- Sc5Pt9Si7 (space group P-6), r2SCAN structure: PBEsol ballistic-limit conductance per cross-sectional area, current crossing the (0001) plane 0.140 ×10¹⁵ S/m², ballistic-limit conductance per cross-sectional area, current crossing the (10-10) plane 0.0852 ×10¹⁵ S/m², ballistic-limit conductance per cross-sectional area, current crossing the (11-20) plane 0.0860 ×10¹⁵ S/m², ballistic-limit conductance per cross-sectional area, current crossing the (10-11) plane 0.133 ×10¹⁵ S/m²
- antipolar orthorhombic (Pbca) Hf0.5Zr0.5O2 with Y on 6.25% of the cation sites and compensating vacancies on 1.56% of the O sites, clamped to the polar phase's (111) plane at +2% biaxial strain, in its own lowest orientation, one quasi-random Hf15Zr15Y2O63 cell: r²SCAN+rVV10 ECN of O 3.4, mean bond distance of O to its bonded neighbours 2.155 angstrom